DFT results

Crystal  System  Theory  Remark  Energy of the initial state relative to the neutral site alone and H2 in the gas [eV]  Energy of the transition state relative to the neutral site alone and H2 in the gas [eV]  Energy of the final state relative to the neutral site alone and H2 in the gas [eV]
oxygen vacancy near the a-SiO2/a-InGaZnO4 interface  5.5 Å into the amorphous SiO2 from interface 1, total charge 0, reaction: Si-Si + H2 → Si-H + H-Si  RPBE  one path at one site in one model; may include a change elsewhere in the stack; not checked against measurements  0.14  2.56  0.35